Computed values

DFT-PBEsol predicts that wurtzite GaN has a formation enthalpy of -0.53 eV/atom. Experiment gives GaN (P63mc) a formation enthalpy of -160 kJ/mol. DFT-r2SCAN gives CuAuSb (space group P4/nmm) (remark: doubtful: it includes the strain energy of another functional's geometry) a formation enthalpy of 0.16 eV/atom. WC gives InSe (space group No. 58) (Pnnm before geometry optimization) (remark: doubtful: it includes the strain energy of another functional's geometry) a formation enthalpy of -0.47 eV/atom. In experiments on InSe (phase not stated), the formation enthalpy is -120 kJ/mol. rev-vdW-DF2 gives PbMoSe4 (space group P3m1) a formation enthalpy of -0.10 eV/atom.